Simulation summary

Within LDA, a Vac_Ni⁰ center in Ni2 Si2 Ti1 (I4/mmm) (25-atom cell, μi = μi(pure element)) (remark: doubtful: it includes the strain energy of another functional's geometry) is found to have a formation energy of 1.48 eV.

Within PBEsol, V4TiNbGa4 (P4/m) is found to have a cell volume per atom of 14.5 Å^3/atom.

Within vdW-DF2, a (10-10) film of Ge2 Mn3 Si1 Zr3 (thickness ≈ 11 Å, indices referred to the ordered cell, Pb substituted for the outermost Ge) is found to have a magnetic moment per atom of 0.67 μ_B/atom.

Within rVV10, a sheet of PtTeCl2 (P-1) (4 layers) is found to have an energy of cleavage of 0.43 J m⁻².

Al2 Co1 O8 Te1 (Cmmm) was studied in PBEsol, where its formation enthalpy equals -1.87 eV atom⁻¹.

Within HSE06, the (100) surface of Sr2Ca2Mg (I4/mmm) (4.2 Å film) (remark: doubtful) is found to have a DOS within ~0.2 eV of EF of 1.167 states/eV per atom.

A S_N center (site 7 of 8) in Cr3 Mo5 N8 (P3m1) (x_S = 4.17%) was studied in r2SCAN, where its DOS within ~0.4 eV of EF equals 0.537 states/eV per atom.

Within PBEsol, Pt5NiGe3 (Amm2) is found to have a Debye characteristic temperature from elastic data of 231.6 K.